Computed values

| Crystal | System | Functional | Remark | Result |
|---|---|---|---|---|
| zinc-blende gallium monophosphide | hydrogen-hydrogen pair (H_i–H_i), charge 0, D2d symmetry, local vibrational mode: the highest of 3, mainly a stretch of H-H | RPBE at r²SCAN's lattice | - | harmonic mode frequency ω (64-site supercell, Brillouin zone sampled at one point) 4028 cm-1 |
| indium zinc oxide (amorphous, 1 In per 2 Zn) | O atom (bonded to 4 Zn; 3.76 Å from the defect) at an O vacancy holding two H (charge 0; as two H on metals; the missing O was bonded to 1 In and 3 Zn; nearest metals Zn at 1.8 Å, In at 1.8 Å, Zn at 2.2 Å, Zn at 2.7 Å and In at 3.2 Å) | HSE06 on r²SCAN geometries | such values missed their lab check; a learned potential made the glass | ¹⁷O quadrupolar coupling constant C_Q 1.74 MHz |
| the gas-phase ion-pair formation e⁻ + TeMe(NHtBu) → TeMe⁻ + NHtBu⁺ (rearranged) + e⁻ | - | B2GP-PLYP-D3(BJ)//ωB97X-D3(BJ) | not checked against measurements | 0 K thermochemical threshold energy 5.35 eV |
| bixbyite scandium sesquioxide | hydrogen interstitial, spin-polarized, total moment 1 μB at charge state 0 and 0 μB at charge state -1 | HSE06 | one charge is never the lowest (negative U) | (0/−) acceptor level above the valence band 2.19 eV; (0/−) acceptor level below the conduction band 3.52 eV |